{"compound": "nitrogen vacancy near the interface of (1-100)-oriented GaN with Si3N4", "system": "distance into GaN from interface 2: 0.5 Å, first coordination shell of 3 Ga and 1 Si", "method": "r²SCAN", "remark": "one site in one model; a metastable level in HSE06; includes a wider rearrangement of the stack; not converged with the cell's size; the same calculation in HSE06 missed its lab check", "+2/+1 trap level above the GaN valence band edge [eV]": 0.36}
{"compound": "complex of one nitrogen vacancy and 2 hydrogen atoms near the interface of Al2O3 on GaN(0001)", "system": "distance from interface 2 6.2 Å, within GaN, (000-1) N-face in contact with Al2O3", "method": "HSE06", "remark": "one site in one model; one charge is only metastable; this method missed its lab check", "+1/0 trap level above the GaN valence band edge [eV]": 3.35}